Calculated properties

| crystal | system | functional | remark | lower limit of log10 of the uptake rate on TiN(100) over that on Si3N4 (150 °C) | lower limit of log10 of the uptake rate on TiN(100) over that on Si3N4 (250 °C) | lower limit of log10 of the uptake rate on TiN(100) over that on Si3N4 (350 °C) | upper limit of log10 of the uptake rate on TiN(100) over that on Si3N4 (150 °C) | upper limit of log10 of the uptake rate on TiN(100) over that on Si3N4 (250 °C) | upper limit of log10 of the uptake rate on TiN(100) over that on Si3N4 (350 °C) |
|---|---|---|---|---|---|---|---|---|---|
| bare TiN(100) surface relative to an amorphous Si₃N₄ surface with NH₂ and NH densities of 4.3 and 4.3 nm⁻² | initial uptake of tricarbonyl(trimethylenemethane)ruthenium after the inhibitor hexanethiol (100 Pa; a full layer wherever it stays), 10 Pa precursor partial pressure | transition-state theory on rev-vdW-DF2//r²SCAN+rVV10 (no better than guessing on published processes) | this method missed its lab check on sticking probabilities; first steps on ideal surfaces, not a film's selectivity; one patch of a glass that a learned potential made; the limits are for a further step that takes 1 s or no time; the slab has a lower form; this approach missed its lab check on selectivity; uptake on Si3N4 is rough; uptake on TiN(100) may be too low | -76.5 | -62.3 | -52.6 | -71.3 | -56.7 | -48.0 |